Simulation summary

We ran GFN1-xTB (tight binding) on monoclinic O<sub>8</sub>SnTi<sub>3</sub> in P2, #3 (uniaxially strained by +0.75% along [100]) and found that its effective mass of electrons is 2.57 mₑ.

We ran DFT-r2SCAN on hexagonal BaGe<sub>3</sub>O<sub>4</sub> in P-62c, #190 and found that its effective mass of electrons is 0.53 mₑ.

When SrAg2SeTe in P3m1 is calculated with DFT-HSE06, the effective mass of electrons is 0.15 mₑ.

We ran WC on Mg2AlVO6 in R3 and found that its effective mass of electrons is 1.82 mₑ.

We ran DFT-r2SCAN on monoclinic F<sub>8</sub>InNa<sub>5</sub> in C2/m, #12 and found that its effective mass of electrons is 0.65 mₑ.

We ran rVV10 on triclinic C<sub>4</sub>H<sub>20</sub>Cl<sub>6</sub>Ir<sub>2</sub>O<sub>6</sub> in P-1, #2 ((001) biaxial strain, ε = -1.6%) (remark: doubtful) and found that its effective mass of electrons is 3.61 mₑ.

When orthorhombic Ca<sub>2</sub>MnO<sub>3</sub> in Immm, #71 (uniaxial ε_[010] = +3.6%, ε<sub>⊥</sub> = 0) is calculated with DFT (LDA), the effective mass of electrons is 1.56 mₑ.

We ran DFT-r2SCAN on delafossite copper aluminum oxide in R-3m, #166 and found that its effective mass of electrons is 0.72 mₑ.